- rock-salt HfN (Fm-3m): DFT-r2SCAN energy width ΔE of the transparent range above the lowest plasmon resonance 0.13 eV, hyperbolic window width ΔE 0.00 eV, chroma C* 5, L* colour parameter 97, colour coordinate a* -1, b* component in CIE L*a*b* color space 5
- α-AlLiO2 (R-3m): DFT (LDA) 1/α at 30.4 nm (TDDFT) 24.3 nm, 1/α at 58.4 nm (TDDFT) 4.8 nm, TDDFT reflectance at 30.4 nm 0.86 %, TDDFT reflectance at 58.4 nm 36.7 %
- rhombohedral Ga2LiSbO6 (R3): DFT-r2SCAN DOS effective mass of electrons m_de 0.33 mₑ, minimum directional electron effective mass 0.33 mₑ, heaviest principal electron mass 0.33 mₑ, interband spacing to the next-higher band at the electron band edge 4.04 eV, DOS effective mass m_d* for holes 9.02 mₑ, lowest hole effective mass in any crystal direction 2.54 mₑ
- rhombohedral InBi2Se4Cl (R3m): DFT-HSE06 calculated energy gap 1.46 eV
- BaTl4Pb4 (I4/mmm): r2SCAN+rVV10, for the best-conducting or the mean polarisation lowest plasmon resonance energy (max-conductivity or avg. polarization) 10.64 eV
- hexagonal VTaC2 (P63/mmc): DFT-r2SCAN cell volume per atom 10.0 Å3/atom
- rhombohedral CdLiBr3 (R3c): r2SCAN+rVV10 total magnetic moment per atom 0.00 μB per atom
- hexagonal HgCsAs (P63/mmc): r2SCAN+rVV10 enthalpy of formation -0.46 eV per atom
- hexagonal Pd4NiLa3 (P-6): anisotropic Eliashberg theory in PBEsol T_c obtained by solving the anisotropic Eliashberg equations 0.0 K
- orthorhombic TaK2SbO6 (Imma), element: Sb: r2SCAN, harmonic one-dimensional root-mean-square displacement of antimony at 298 K from r2SCAN 0.052 Å
- hexagonal TlPt2 (P63/mmc): DFT-r2SCAN cell volume per atom 17.7 Å3/atom
- rock-salt ThAs: DFT-r2SCAN plasma energy ħω_p (r2SCAN) 5.37 eV, 300 K resistivity of 8-nm-wide square nanowires calculated with the r²SCAN functional 27.2 micro-ohm cm, phonon-limited resistivity at 77 K from the Ziman formula (r2SCAN) 3.33 micro-ohm cm, phonon-limited (1/ρ)(dρ/dT) at room temperature from r2SCAN 0.35 % per K, Drude scattering time τ at room temperature 9.7 fs, resistivity anisotropy ρ_max/ρ_min (r2SCAN) 1
- KSnCl3 (P212121): DFT-HSE06 calculated energy gap 4.10 eV
- rhombohedral Sc2N (R-3m): DFT-r2SCAN resistivity ρ at 300 K 32.3 micro-ohm cm
- Cs2Cd2SnSb (P4mm): phonons alone in r2SCAN, at 300 K electron mean free path λ at room temperature (r2SCAN) 9.1 nm
- CaSnS2 (I41/amd): r2SCAN+rVV10 lowest optic-mode frequency ω_opt,min -80 cm-1, ω_max(Γ) with LO–TO splitting 312 cm-1
- cubic Cu2ScLi (Fm-3m), wavelength: 633, thickness: 10: DFT-PBE chroma C* 1, solar absorptance of a flat surface 33 %, luminous transmittance in daylight (10 nm film) 43 %, hyperbolic window width ΔE 0.00 eV, polarization contrast in reflectance at 633 nm 0 points, average 400–700 nm optical absorption per particle volume for a small spherical nanoparticle in water 30.2 μm² per μm³
- TmIr3B2 (P6/mmm): r2SCAN, quasi-harmonic to first order mean linear thermal expansion coefficient at room temperature from r2SCAN 8.9 ppm/°C, mean α_L (r²SCAN, 300–1000 K) 9.8 ppm/°C, Grüneisen γ (300 K, r²SCAN) 2.57, α_V B_T (300 K, r²SCAN) 7.05 MPa/K, linear thermal expansion coefficient along the a axis at room temperature (r2SCAN) 5.4 ppm/°C, α_b (300 K, r2SCAN) 5.4 ppm/°C
- tetragonal HgBaTe2 (I41/amd): r2SCAN+rVV10 cell volume per atom 37.2 Å3/atom
- orthorhombic BaCl2: DFT-HSE06 calculated energy gap 6.34 eV
- Ga4Al6Sn (Immm), wavelength: 633, thickness: 10: DFT-r2SCAN chroma C* 0.00, solar absorptance of a flat surface 10 %, luminous transmittance in daylight (10 nm film) 8 %, hyperbolic window width ΔE 0.00 eV, polarization contrast in reflectance at 633 nm 4 points, average 400–700 nm optical absorption per particle volume for a small spherical nanoparticle in water 3.0 μm² per μm³
- trigonal Hf4Cs8AsF21 (P3m1): r2SCAN, of the electrons alone real part of the refractive index 1.641, birefringence magnitude 0.218
- tetragonal PdMoLi4Si2 (P-4m2): DFT-PBEsol density ρ 4.37 g cm⁻³, N(E_F) 0.34 per eV per atom
- rhombohedral Cu4KAs2 (R-3m): r2SCAN+rVV10 density ρ 6.01 g cm⁻³, energy relative to competing phases -15 meV/atom, crystal binding energy relative to isolated atoms 3.59 eV per atom, N(E_F) 0.28 per eV per atom